formula  symmetry  case  functional  result
SbP2O6F  C2/c  -  DFT (r2SCAN)  density 3.23 g/cm³
BaBiTaO6  P-31c, No. 163  -  DFT (r2SCAN)  electron mass (in the ab plane) 0.45 m_e; electron mass (along c) 7.1 m_e
EuVO2(SeO3)2  P-1  -  DFT (r2SCAN)  electron density of states mass 10 m_e; effective density of conduction states at 300 K 8.1e+20 per cm³; distance to the next conduction band of its spin 0.01 eV; distance to the conduction bottom of the other spin 2.31 eV; hole mass 9.3 m_e; hole density of states mass 5.3 m_e
CrMnIrGe  F-43m, No. 216  -  DFT (r2SCAN)  sizes of spin moments (with spin-orbit coupling, Cr) 2.46 μB; sizes of spin moments (with spin-orbit coupling, Mn) 3.73 μB; sizes of spin moments (with spin-orbit coupling, Ir) 0.32 μB; net spin moment (with spin-orbit coupling) 1.68 μB per formula unit
HfIrAuZn  I-4m2  193Ir Mössbauer spectrum  DFT (r2SCAN)  isomer shift against Ir metal (Ir) -0.09 mm/s
Mn3TiO6  P1, No. 1  -  hybrid DFT (HSE06)  theoretical least direct gap 1.58 eV
ScPt5  C2/m, No. 12  -  DFT (r2SCAN)  field gradient Vzz (Sc) 0.99 ×10²¹ V/m²; field gradient's asymmetry (Sc) 0.42; quadrupole coupling size (Sc) 5.29 MHz; highest NQR line (Sc) 1.11 MHz
SrCaNiZn  R3m, No. 160  -  r²SCAN+rVV10  mean Bader charge (Sr) 1.06 e; mean Bader charge (Ca) 0.87 e; mean Bader charge (Ni) -1.22 e; mean Bader charge (Zn) -0.71 e